First-principles data

MnPb3O8 [R-3m, no. 166] | r2SCAN+rVV10 (remark: doubtful) | hole effective mass (harmonic mean over directions) 1.206 m_e
C2N2Te2Se [Pnma, no. 62], at a pressure of 1 GPa | rVV10 (remark: doubtful) | hole effective mass (harmonic mean over directions) 0.600 m_e
Sr3In2O5Se [P4/mmm] | DFT (LDA) (remark: doubtful) | hole effective mass (harmonic mean over directions) 0.732 m_e
K2TeBr4I2 [C2/m, no. 12] | DFT-PBEsol | hole effective mass (harmonic mean over directions) 1.017 m_e
SrB2F8 [P-3m1, no. 164] | r2SCAN+rVV10 (remark: doubtful) | hole effective mass (harmonic mean over directions) 5.967 m_e
wurtzite-derived Zn2PN3, +2.4% [100] uniaxial strain, lateral dimensions fixed | GLLB-SC (remark: doubtful) | hole effective mass (harmonic mean over directions) 0.931 m_e
RbAlS2 [Immm] | DFT-r2SCAN | hole effective mass (harmonic mean over directions) 1.313 m_e | median optical transition energy E_med 7.783 eV
C8H6BrN3O2 [P-1, no. 2] | r2SCAN+rVV10 (remark: doubtful: the cell isn't fully relaxed) | hole effective mass (harmonic mean over directions) 2.474 m_e
Ba2LaBiO6 [R-3] | DFT-PBEsol (remark: doubtful) | hole effective mass (harmonic mean over directions) 1.579 m_e
Na2MnF6 [P-31m, no. 162] | vdW-DF-C09 (remark: doubtful) | hole effective mass (harmonic mean over directions) 6.438 m_e
C16H8Br2N2O2 [P21/c, no. 14] | TASK | hole effective mass (harmonic mean over directions) 6.609 m_e
Cs3SO4H [P-43m, no. 215], uniaxial strain ε = -1% along [111] | DFT-r2SCAN | hole effective mass (harmonic mean over directions) 0.573 m_e | total energy per atom referenced to zero strain 0.282 meV per atom | uniaxial tensile stress (negative in compression) -0.273 GPa
AsFCl2 [Cm, no. 8] | r2SCAN+D3(BJ) (remark: doubtful: it relaxed to a cell whose proportions differ from the given one's by over 8%) | hole effective mass (harmonic mean over directions) 1.561 m_e | Hill shear modulus 3.99 GPa | VRH Young's modulus 10.38 GPa | ν_H 0.300
Sn3HfO8 [C222], on the lattice of Sn3GeO8 | DFT-r2SCAN | hole effective mass (harmonic mean over directions) 2.021 m_e
Ag3AlGa2S6 [P31c, no. 159], uniaxial strain ε = +2.4% along [11-20] | SG4 | hole effective mass (harmonic mean over directions) 0.684 m_e
K3SbO4 [P-43n, no. 218] | SCAN (remark: doubtful) | hole effective mass (harmonic mean over directions) 6.947 m_e
ordered Mo0.5W0.5Te2 [P-6m2, no. 187] | DFT (LDA) | hole effective mass (harmonic mean over directions) 1.264 m_e
C8H12S4 [P-1, no. 2], at a pressure of 1.5 GPa | r2SCAN+rVV10 | hole effective mass (harmonic mean over directions) 2.000 m_e
krypton [P63/mmc, no. 194], uniaxial strain ε = +2% along [1-100] | rVV10 (remark: doubtful) | hole effective mass (harmonic mean over directions) 1.772 m_e
C6H4F4Cl2N2 [P-1, no. 2] | HSE06+D3 (remark: doubtful) | hole effective mass (harmonic mean over directions) 2.403 m_e
wolframite-type indium orthovanadate | DFT-PBEsol | hole effective mass (harmonic mean over directions) 1.129 m_e
C10H8Br2F2N2Pd [P-1, no. 2], at a pressure of 1 GPa | r2SCAN+rVV10 (remark: doubtful) | hole effective mass (harmonic mean over directions) 2.497 m_e
Hf4Pt4InGaSb2 [I-4, no. 82] | DFT-PBEsol | hole effective mass (harmonic mean over directions) 0.424 m_e | median optical transition energy E_med 3.211 eV
In6Al3GaP10 [Pm], -4.5% biaxial strain in the (100) plane | DFT-r2SCAN | hole effective mass (harmonic mean over directions) 0.271 m_e | total energy per atom referenced to zero strain 50.78 meV per atom | mean in-plane stress σ_∥ (positive = tensile) -7.937 GPa
PN2Cl5 [P1, no. 1] | SCAN+rVV10 (remark: doubtful) | hole effective mass (harmonic mean over directions) 4.923 m_e
ordered Sn1.5Ge1.5Cl8 [P1, no. 1], uniaxial strain ε = +1.5% along [100] | r2SCAN+rVV10 | hole effective mass (harmonic mean over directions) 1.229 m_e | total energy per atom referenced to zero strain 0.519 meV per atom | uniaxial tensile stress (negative in compression) 0.425 GPa
BaAuF5 [P-1, no. 2] | DFT-HSE06 (remark: doubtful) | hole effective mass (harmonic mean over directions) 0.992 m_e
C2H8ZnN2O4Te2 [P21/c, no. 14], at a pressure of 8 GPa | DFT-HSE06 (remark: doubtful) | hole effective mass (harmonic mean over directions) 0.776 m_e
MgAg2ZrSe4 [I-4, no. 82], +3.6% biaxial (001) strain at constant perpendicular cell length | rMS-RPBEl | hole effective mass (harmonic mean over directions) 1.218 m_e
Ca5Se2I6 [C2/m, no. 12] | r2SCAN+rVV10 (remark: doubtful) | hole effective mass (harmonic mean over directions) 2.008 m_e
C2H6N4Se2 [P21/c, no. 14] | rev-vdW-DF2 | hole effective mass (harmonic mean over directions) 1.322 m_e
lead disulfide [P63mc, no. 186] | r2SCAN+rVV10 (remark: doubtful: the gap is so narrow that the bands may be inverted) | hole effective mass (harmonic mean over directions) 1.004 m_e